First-principles data

rev-vdW-DF2 gives a 5-atom W cluster on α-cristobalite SiO2(101) with 4.9 Si-H per nm² (lowest form found, unreacted with the surface) (remark: the same calculation in r2SCAN+rVV10 missed its lab check; rests on an intact structure that is metastable against reacting with the surface) an energy gain per atom on clustering of isolated adatoms (positive if clustering is favourable) of 4.47 eV, a detachment energy of one atom to an isolated adatom of 6.47 eV, a formation energy per atom relative to the bulk metal of 3.86 eV and an Eb = (E_slab + n E_atom − E_cluster/slab)/n of 4.87 eV.
PBEsol gives a 4-atom Mg cluster adsorbed on H-passivated Si(100)-2×1, one H bonded to every dimer atom (lowest form found, unreacted with the surface) (remark: the same calculation in r2SCAN+rVV10 missed its lab check; the intact adatom is only metastable; rests on an intact structure that is metastable against reacting with the surface) an energy gain per atom on clustering of isolated adatoms (positive if clustering is favourable) of 0.31 eV and a detachment energy of one atom to an isolated adatom of 0.55 eV.
PBEsol gives Re_4/ZnO(10-10) (wurtzite, bare surface) (lowest form found, unreacted with the surface) (remark: the same calculation in r2SCAN+rVV10 missed its lab check; rests on an intact structure that is metastable against reacting with the surface; a cluster reacted with the surface in this method) an energy gain per atom on clustering of isolated adatoms (positive if clustering is favourable) of 3.58 eV, a detachment energy of one atom to an isolated adatom of 5.53 eV, a formation energy per atom relative to the bulk metal of 3.15 eV and an Eb = (E_slab + n E_atom − E_cluster/slab)/n of 5.64 eV.
RPBE gives Cu_6 cluster on TiN(111) with F at 100% of the next-layer N sites (lowest form found, unreacted with the surface) (remark: the same calculation in r2SCAN+rVV10 missed its lab check; the intact adatom is only metastable; an idealized termination) an energy gain per atom on clustering of isolated adatoms (positive if clustering is favourable) of 1.70 eV.